DFT results

| Crystal | Case | Method | Remark | Kinetic energy of the substrate at t = 39.4 fs [eV] | Kinetic energy of the substrate at t = 48 fs [eV] | Kinetic energy of the substrate at t = 56.4 fs [eV] | Kinetic energy of the substrate at t = 64.7 fs [eV] | Kinetic energy of the substrate at t = 109.7 fs [eV] | Kinetic energy of the substrate at t = 319.7 fs [eV] |
|---|---|---|---|---|---|---|---|---|---|
| bare W(110) | one impact of a neutral 25 eV Ar atom, incident along the normal, aimed at a point 0.1 Å from the highest W atom, on a line that passes 0.10 Å from W at the top and 1.48 Å from W 2.1 Å below the top, slab at 0 K, depths below the host's highest atom, negative above it | r2SCAN molecular dynamics | one trajectory, not a mean | 11.31 | 9.19 | 6.41 | 5.26 | 3.75 | 4.87 |